Computed values

Compound & Functional & Remark & Result \\
\hline
hexagonal AlN(10$\bar{1}$0) grown on orthorhombic OsSb$_{2}$(110), coincidence cell 3 & r2SCAN+rVV10 & - & work of separation 1.02 J/m²; shortest distance across 2.19 Å; interface dipole -0.0393 eV \\
P63mc CdBr2(0001) [4H polytype] on P21/m In6S7(101) & r2SCAN+rVV10 & - & work of separation 0.189 J/m²; shortest distance across 3.31 Å; interface dipole -0.297 eV \\
trigonal CaO$_{2}$H$_{2}$(0001) grown on hexagonal GaS(0001) & r2SCAN+rVV10 & - & work of separation 0.245 J/m²; shortest distance across 2.88 Å; interface dipole -0.213 eV \\
rhombohedral LiRhO$_{2}$(10$\bar{1}$4) grown on tetragonal InPS$_{4}$(100) & r2SCAN+rVV10 & - & work of separation 0.754 J/m²; shortest distance across 2.24 Å; interface dipole -1.72 eV \\
hexagonal TaS$_{2}$(0001) grown on orthorhombic NiB(010) & r2SCAN+rVV10 & - & work of separation 1.40 J/m²; shortest distance across 2.21 Å; contact potential 1.00 eV \\
tetragonal Nb$_{3}$Si(110) grown on orthorhombic RuP$_{2}$(010) & r2SCAN+rVV10 & this method failed a lab check: work of separation & work of separation 4.23 J/m² \\
cubic PtIn$_{2}$(111) grown on cubic ZnSe(110) & r2SCAN+rVV10 & this method failed a lab check: work of separation & work of separation 0.697 J/m² \\
cubic NaF(100) grown on orthorhombic CaSc$_{2}$O$_{4}$(100), coincidence cell 2 & r2SCAN+rVV10 & - & work of separation 0.854 J/m²; shortest distance across 2.14 Å; interface dipole -0.315 eV \\
bilayer ZnPS3 & r2SCAN+rVV10 & this method failed a lab check: work of separation & work of separation 0.256 J/m² \\
cubic SrCl$_{2}$(110) grown on monoclinic LaVO$_{4}$(001) & r2SCAN+rVV10 & - & work of separation 0.775 J/m²; shortest distance across 2.43 Å; interface dipole -0.796 eV \\
P63mc BeO(10-10) on R-3m Sr2NBr(10-14) & r2SCAN+rVV10 & - & work of separation 1.33 J/m²; shortest distance across 1.78 Å; interface dipole 1.51 eV \\
cubic KMgF$_{3}$(100) grown on tetragonal MgF$_{2}$(110) & r2SCAN+rVV10 & - & work of separation 0.806 J/m²; shortest distance across 1.91 Å; interface dipole -2.14 eV \\
C2/m Ga2O3(100) on Pca21 PtGeSe(010) & r2SCAN+rVV10 & - & work of separation 0.437 J/m²; shortest distance across 2.80 Å; interface dipole 0.448 eV \\
tetragonal MoB(001) grown on orthorhombic BiF$_{3}$(010) & r2SCAN+rVV10 & this method failed a lab check: work of separation & work of separation 1.00 J/m² \\
cubic KZnF$_{3}$(110) grown on orthorhombic LaGaO$_{3}$(001), coincidence cell 2 & r2SCAN+rVV10 & - & work of separation 2.14 J/m²; shortest distance across 1.94 Å; interface dipole 0.346 eV \\
cubic GaP(110) grown on monoclinic HfSe$_{3}$(001), coincidence cell 2 & r2SCAN+rVV10 & - & work of separation 0.246 J/m²; shortest distance across 3.44 Å; interface dipole 0.130 eV \\
Fm-3m Ir(111) on C2/c Cu6Sn5(100) & r2SCAN+rVV10 & - & work of separation 3.31 J/m²; shortest distance across 2.49 Å; contact potential 1.04 eV \\
Fm-3m NaF(100) on P-4m2 AlInP2(112) [zincblende (110)] & r2SCAN+rVV10 & - & work of separation 0.469 J/m²; shortest distance across 1.78 Å; interface dipole -2.08 eV \\
cubic Cr(111) grown on rhombohedral Al$_{2}$O$_{3}$(0001) & r2SCAN+rVV10 & this method failed a lab check: work of separation & work of separation 1.89 J/m² \\
cubic CoO(100) grown on rhombohedral CuCrO$_{2}$(1$\bar{1}$02) & r2SCAN+rVV10 & - & work of separation 2.07 J/m²; shortest distance across 1.97 Å; interface dipole -0.589 eV \\
cubic TiRu(100) grown on tetragonal ZrO$_{2}$(001), coincidence cell 4 & r2SCAN+rVV10 & this method failed a lab check: work of separation & work of separation 2.42 J/m² \\
cubic TiN(100) grown on orthorhombic Ti$_{2}$Se(100) & r2SCAN+rVV10 & - & work of separation 1.88 J/m²; shortest distance across 1.95 Å; contact potential -0.937 eV \\
cubic SrF$_{2}$(111) grown on tetragonal Ba$_{2}$ZnN$_{2}$(101) & r2SCAN+rVV10 & - & work of separation 0.403 J/m²; shortest distance across 2.67 Å; interface dipole 1.18 eV \\
orthorhombic ZrO$_{2}$(100) grown on cubic BaTe(100) & r2SCAN+rVV10 & - & work of separation 0.785 J/m²; shortest distance across 2.81 Å; interface dipole 0.972 eV \\
Fm-3m RbI(100) on P43212 ZnP2(001) & r2SCAN+rVV10 & - & work of separation 0.432 J/m²; shortest distance across 2.98 Å; interface dipole -1.89 eV \\
cubic SrTiO$_{3}$(110) grown on monoclinic La$_{2}$Si$_{2}$O$_{7}$(011) & r2SCAN+rVV10 & - & work of separation 0.893 J/m²; shortest distance across 2.39 Å; interface dipole 0.183 eV \\
P63/mmc Tm(0001) on P63mc AlN(0001)A & r2SCAN+rVV10 & this method failed a lab check: work of separation & work of separation 3.60 J/m² \\
cubic Co(110) grown on cubic MgO(100), coincidence cell 2 & r2SCAN+rVV10 & this method failed a lab check: work of separation & work of separation 0.885 J/m² \\
cubic Ba$_{3}$SnO(100) grown on cubic KF(100) & r2SCAN+rVV10 & this method failed a lab check: work of separation & work of separation 0.467 J/m² \\
rhombohedral Y$_{2}$C(10$\bar{1}$4) grown on cubic YP(100), coincidence cell 2 & r2SCAN+rVV10 & - & work of separation 1.29 J/m²; shortest distance across 2.76 Å; contact potential -1.12 eV \\
I4/mcm Ta2B(001) on F-43m BN(100) & r2SCAN+rVV10 & this method failed a lab check: work of separation & work of separation 5.21 J/m² \\
Fm-3m RbBr(100) on Fm-3m Rb2PtCl6(100) & r2SCAN+rVV10 & - & work of separation 0.173 J/m²; shortest distance across 3.49 Å; interface dipole 0.0620 eV \\